r2SCAN+rVV10 run on Cs₂ScInF₆ (Fm3̄m) finished: volume per atom = 20 Å³ per atom
r2SCAN+rVV10 run on HfSnTe₄ (Cmc2₁) finished: calculated Kane parameter Ep for the transition across the lowest direct bandgap = 0.01 eV, calculated absorption onset offset E_onset − Eg = 0.49 eV
phonons alone in r2SCAN, at 300 K run on C16 copper dialuminide finished: electronic mean free path ℓ at T = 300 K calculated with r²SCAN = 15.6 nm
derived from a calculation of effective masses (r2SCAN on HSE06+D3's structure, without spin-orbit coupling) run on CuSe2Br (P21/c) finished: ⟨mh*⟩ parallel to the layers (r²SCAN) = 1.25 m_e
r2SCAN run on Hg2Nb2O7 (P41212) finished: calculated energy band gap = 1.1 eV; vs measured: Hg2Nb2O7 (Fd-3m): band gap = 1.8 eV
PBE run on LaThH8 (P4/mmm) finished: volume per atom = 9 Å³ per atom
r2SCAN+rVV10 run on Cu2HgSe2 (P-4m2) finished: total magnetic moment per atom = 0.0 Bohr magnetons per atom
r2SCAN run on LiCuAl (P6₃/mmc) finished: volume per atom = 14 Å³ per atom